Simulation summary

hexagonal Ba₃YTc₂O₉ (space group #194) by DFT-r2SCAN → formation energy -2.73 eV/atom